DFT results

With r2SCAN with a full core hole, we obtain for an O atom (neighbours Zn at 1.89 Å (which has 4 O), Zn at 1.91 Å (3 O), In at 2.07 Å (5 O); 2.46 Å from the defect) at an O vacancy (charge 0; the missing O was bonded to 1 In, 1 Ga and 1 Zn; nearest metals In at 1.4 Å, Ga at 1.6 Å, Zn at 2.3 Å, Zn at 2.8 Å and Zn at 3.0 Å) in glassy InGaZnO₄ (remark: such values missed their lab check; a learned potential made the glass) an E_onset(with defect) − E_onset(without defect) for the same atom's O K-edge absorption of 0.11 eV and a shift in the center of gravity of the O K-edge absorption relative to the same atom without the defect of -0.28 eV.